First-principles data

DFT-HSE06 gives orthorhombic WTaCN [#25] a density of states N(E) averaged over approximately EF ± 0.2 eV of 0.048 states/eV per atom.

DFT-HSE06 predicts that cubic W4ZrSc [#216] (under biaxial strain of -1.5% in the (111) plane) has a density of states N(E) averaged over approximately EF ± 0.2 eV of 0.556 states/eV per atom, an energy relative to the unstrained structure of 9.704 meV atom⁻¹ and an average in-plane stress (σxx + σyy)/2 (tensile > 0) of -5.862 GPa.

DFT-HSE06 gives tetragonal NaSrBa2 [#99] (fixed Ba2SrCa cell) a density of states N(E) averaged over approximately EF ± 0.2 eV of 1.113 states/eV per atom and an average electron speed at the Fermi level of 2.830 10⁵ m/s.

DFT-PBEsol predicts that tetragonal Ru2BaGeP [#107] has a density of states N(E) averaged over approximately EF ± 0.2 eV of 0.421 states/eV per atom, a G_VRH of 52.45 GPa, a modulus of elasticity (Hill average) of 129.0 GPa, an elastic tensor component C11 of 184.7 GPa, an elastic tensor component C12 of 83.27 GPa and an elastic tensor component C13 of 52.23 GPa.

DFT-PBEsol gives tetragonal IrMnSrP2 [#119] a density of states N(E) averaged over approximately EF ± 0.2 eV of 0.526 states/eV per atom, a G_VRH of 55.96 GPa, a modulus of elasticity (Hill average) of 140.2 GPa, an elastic tensor component C11 of 235.5 GPa, an elastic tensor component C12 of 86.92 GPa and an elastic tensor component C13 of 61.22 GPa.

DFT-r2SCAN predicts that orthorhombic AlAuTa2 [#35] (fixed Ta2AuZn cell) has a density of states N(E) averaged over approximately EF ± 0.2 eV of 0.463 states/eV per atom, an average electron speed at the Fermi level of 4.317 10⁵ m/s, a Drude plasma energy ħω_p averaged over directions of 4.324 eV and a direction-averaged resistivity scaling figure of merit (ρ0λ) of 16.00 10⁻¹⁶ Ω m².

DFT-HSE06 predicts that monoclinic Sc4SbTe4 [#12] (-3% strain along [001], no Poisson relaxation) has a density of states N(E) averaged over approximately EF ± 0.2 eV of 0.262 states/eV per atom, an energy relative to the unstrained structure of 6.442 meV atom⁻¹ and a stress along the uniaxial loading direction (positive for tension) of -2.596 GPa.

DFT (LDA) predicts that NbPt [P4/nmm] has a density of states N(E) averaged over approximately EF ± 0.2 eV of 0.626 states/eV per atom and an average electron speed at the Fermi level of 4.909 10⁵ m/s.

N12-SX gives cubic CdMg3 [#221] a density of states N(E) averaged over approximately EF ± 0.2 eV of 0.347 states/eV per atom.

DFT-r2SCAN predicts that tetragonal AlPtRh2 [#123] has a density of states N(E) averaged over approximately EF ± 0.2 eV of 0.713 states/eV per atom, an average electron speed at the Fermi level of 4.751 10⁵ m/s, a Drude plasma energy ħω_p averaged over directions of 6.098 eV, a ħω_p,ab of 5.951 eV, a Drude plasma frequency for light polarized along c of 6.381 eV and a direction-averaged resistivity scaling figure of merit (ρ0λ) of 7.656 10⁻¹⁶ Ω m².

DFT-PBEsol gives Y5SbAs4 [Immm] (on the lattice of Sc5SbAs4) a density of states N(E) averaged over approximately EF ± 0.2 eV of 0.151 states/eV per atom.

MS2 predicts that cubic Zn2AgSc [#216] has a density of states N(E) averaged over approximately EF ± 0.2 eV of 0.393 states/eV per atom and an average electron speed at the Fermi level of 6.205 10⁵ m/s.